At the the Bethe-Salpeter equation (on r2SCAN's bands) level, Tl3ZnCl5 (I4/mcm) shows a binding energy of the lowest singlet exciton by the Bethe-Salpeter equation of 0.458 eV, a height of the first bright exciton above the lowest singlet of 0.000 meV, a separation of the lowest singlet from the first that isn't dark of 0.000 meV, a total oscillator strength of the first bright exciton of 0.87 per nm³ and a best-polarised oscillator strength of the first bright exciton of 1.3 per nm³.
At the the Bethe-Salpeter equation (on r2SCAN's bands) level, La8Sc7SbO24 (P-1) shows a binding energy of the lowest singlet exciton by the Bethe-Salpeter equation of 0.446 eV and a height of the lowest singlet exciton above the lowest triplet of 214.3 meV.
At the the Bethe-Salpeter equation (on r2SCAN's bands) level, Cs3(SH)S (P21/c) (gap: G0W0) shows a binding energy of the lowest singlet exciton by the Bethe-Salpeter equation of 0.554 eV, a height of the first bright exciton above the lowest singlet of 204 meV, a separation of the lowest singlet from the first that isn't dark of 39 meV, a total oscillator strength of the first bright exciton of 0.26 per nm³, a best-polarised oscillator strength of the first bright exciton of 0.8 per nm³ and a height of the lowest singlet exciton above the lowest triplet of 48.0 meV.
At the the Bethe-Salpeter equation (on r2SCAN's bands) level, Ba8Pt8MoTe7O48 (P312) (gap: G0W0) shows a binding energy of the lowest singlet exciton by the Bethe-Salpeter equation of 1.251 eV and a height of the lowest singlet exciton above the lowest triplet of 206.9 meV.
At the the Bethe-Salpeter equation (on r2SCAN's bands) level, zircon-type lutetium orthovanadate (gap: HSE06) shows a binding energy of the lowest singlet exciton by the Bethe-Salpeter equation of 1.248 eV, a height of the first bright exciton above the lowest singlet of 329 meV, a separation of the lowest singlet from the first that isn't dark of 329 meV, a total oscillator strength of the first bright exciton of 1.15 per nm³, a best-polarised oscillator strength of the first bright exciton of 3.4 per nm³ and a height of the lowest singlet exciton above the lowest triplet of 368.0 meV.
At the the Bethe-Salpeter equation (on r2SCAN's bands) level, LiNO2·H2O (P21/c) shows a binding energy of the lowest singlet exciton by the Bethe-Salpeter equation of 4.366 eV, a separation of the lowest singlet from the first that isn't dark of 3 meV and a height of the lowest singlet exciton above the lowest triplet of 1022.0 meV.
At the the Bethe-Salpeter equation (on r2SCAN's bands) level, orthorhombic magnesium silicon nitride (Pna21) (gap: HSE06) shows a binding energy of the lowest singlet exciton by the Bethe-Salpeter equation of 0.366 eV, a height of the first bright exciton above the lowest singlet of 130 meV and a separation of the lowest singlet from the first that isn't dark of 130 meV.
According to the Bethe-Salpeter equation (on r2SCAN's bands), Sr5Nb4O15 (P-3c1) has a binding energy of the lowest singlet exciton by the Bethe-Salpeter equation of 0.826 eV, a height of the first bright exciton above the lowest singlet of 114 meV, a separation of the lowest singlet from the first that isn't dark of 114 meV, a total oscillator strength of the first bright exciton of 0.24 per nm³, a best-polarised oscillator strength of the first bright exciton of 0.4 per nm³ and a height of the lowest singlet exciton above the lowest triplet of 151.9 meV.